Computed values

* monoclinic BaLa2F8 (space group C2/m, monoclinic): r2SCAN shifted to the HSE06 gap n (λ = 589 nm, E at 26° to c) 1.55, RI at 589 nm (vibration direction 15° from a) 1.56, refractive index along the b axis at 589 nm 1.57
* BaNb2F12 (space group P1): r2SCAN shifted to the HSE06 gap n (λ = 589 nm, E at 20° to c) 1.52, refractive index at 589 nm in a direction 32° from the b axis 1.54, index of refraction at 589 nm approximately perpendicular to the bc-plane 1.56
* orthorhombic RbTl4Cl5 (space group Immm, orthorhombic): r2SCAN+rVV10 shifted to the HSE06 gap refractive index along the a axis at 589 nm 2.05, refractive index along the b axis at 589 nm 2.06, index of refraction along c at a wavelength of 589 nm 2.05
* Ca2LaUS6 (space group R3): r2SCAN+rVV10 shifted to the HSE06 gap ordinary refractive index at 589 nm 2.43, index of refraction along c at a wavelength of 589 nm 2.44
* orthorhombic K2LiAlP2 (space group Ibam, orthorhombic): r2SCAN shifted to the HSE06 gap refractive index along the a axis at 589 nm 2.56, refractive index along the b axis at 589 nm 2.55, index of refraction along c at a wavelength of 589 nm 2.65
* monoclinic RbAgBeBr4 (space group P2_1/m, monoclinic): r2SCAN+rVV10 shifted to the HSE06 gap RI at 589 nm (vibration direction 54° from a) 1.86, refractive index along the b axis at 589 nm 1.86, n (λ = 589 nm, E at 35° to c) 1.90
* Fe7O2F14 (space group P-1): r2SCAN+U shifted to the HSE06 gap RI at 589 nm (vibration direction 17° from a) 1.60, refractive index at 589 nm in a direction 8° from the b axis 1.69, n (λ = 589 nm, E at 16° to c) 1.84
* monoclinic KHg5Cl11 (space group C2/m, monoclinic): r2SCAN+rVV10 shifted to the HSE06 gap RI at 589 nm (vibration direction 6° from a) 1.86, refractive index along the b axis at 589 nm 1.87, principal refractive index at 589 nm (axis nearly normal to the ab plane) 2.14